First-principles data

Task: estimate the GGA-PBEsol result for the (110) surface of La5PSe4 [I4/mmm] (9.0 Å film).
Answer: electronic DOS in a window of about ±0.2 eV centered on the Fermi energy 0.453 states/eV per atom

Q: What does GGA-PBEsol give for the (0001) surface plane of Ca₂Pd₆Sn [P3̄m1] (11.9 Å slab)?
A: The electronic DOS in a window of about ±0.2 eV centered on the Fermi energy is 0.311 states/eV per atom.

Q: What does GGA-PBEsol give for the (101̄0) surface plane of La₃CoGa₃Ge₂ [P6̄2m] (6.2 Å slab)?
A: The electronic DOS in a window of about ±0.2 eV centered on the Fermi energy is 0.738 states/eV per atom and the largest local magnetic moment (spin contribution) is 0.000 μ_B.

Task: estimate the r²SCAN result for a film with its surfaces parallel to the (010) planes of Hf₂Co₂Zn (~10 Å thick, indexed on the ordered crystal's axes, outermost Co replaced by Cu).
Answer: electronic DOS in a window of about ±0.2 eV centered on the Fermi energy 0.827 states/eV per atom

Task: estimate the HSE result for the (1 1 0) surface plane of FeCo₂Ni₂ [I4mm] (3.5 Å slab).
Answer: electronic DOS in a window of about ±0.2 eV centered on the Fermi energy 0.188 states/eV per atom, near-E_F spin polarization 13.62 % and largest local magnetic moment (spin contribution) 3.358 μ_B

Q: What does r²SCAN give for Ag4CuAl3 [P2/m]?
A: The electronic DOS in a window of about ±0.2 eV centered on the Fermi energy is 0.237 states/eV per atom.

Q: What does r²SCAN+SOC give for Y6GaAs2 [P-62m]?
A: The electronic DOS in a window of about ±0.2 eV centered on the Fermi energy is 1.268 states/eV per atom.

Task: estimate the WC result for the (0001) surface of MgPd3Au3 [P63/m] (9.3 Å film).
Answer: electronic DOS in a window of about ±0.2 eV centered on the Fermi energy 0.273 states/eV per atom

Task: estimate the BEEF-vdW result for the (1 0 0) surface plane of Hf₂ZrNi [Pnma] (8.8 Å slab).
Answer: electronic DOS in a window of about ±0.2 eV centered on the Fermi energy 1.096 states/eV per atom

Q: What does TASK give for the (1 1 0) surface plane of HfNbMnCo [F4̄3m] (6.5 Å slab)?
A: The electronic DOS in a window of about ±0.2 eV centered on the Fermi energy is 0.737 states/eV per atom, the near-E_F spin polarization is -37.95 % and the largest local magnetic moment (spin contribution) is 3.829 μ_B.

Q: What does optB88-vdW give for the (0 0 1) surface plane of eta-AuSn₄ [Ccce] (6.5 Å slab) (remark: doubtful)?
A: The electronic DOS in a window of about ±0.2 eV centered on the Fermi energy is 0.559 states/eV per atom.

Q: What does MS-B86bl give for the (110) surface of NbV2Mo [P4/mmm] (8.7 Å film)?
A: The electronic DOS in a window of about ±0.2 eV centered on the Fermi energy is 1.169 states/eV per atom.